1. PdTaNbS6, neutral Pd-on-S antisite defect (site 1 of 6) in a sheet, 27 atoms per supercell: DFT-LDA (remark: doubtful: the average over energy may be far from the value at the Fermi level itself, and can even change the other way) density of states within about 0.4 eV of the Fermi level 0.194 states/eV per atom
2. WC-type NbN [P-6m2], Sn substituting for Nb, under +0.75% of biaxial strain in the (0001) plane, 25% Sn: TPSS density of states within about 0.4 eV of the Fermi level 0.279 states/eV per atom
3. hexagonal ZrTi2C [P63/mmc], P substituting for C, x_P = 25%: GGA-PBEsol density of states within about 0.4 eV of the Fermi level 0.902 states/eV per atom
4. tetragonal ZrInN2 [P4/mmm]: r²SCAN density of states within about 0.4 eV of the Fermi level 0.284 states/eV per atom, energy of mixing from InN and ZrN in the Fm-3m structure 176.2 meV/atom